2H-molybdenum(IV) telluride [P63/mmc, #194], molybdenum-site scandium, 1 out of 8; r2SCAN (remark: doubtful: the moment doesn't fit the electron count, so bands are partly filled on this k-mesh); net spin magnetic moment per cell: 2.873 μ_B; highest spin moment of any atom: 0.753 μ_B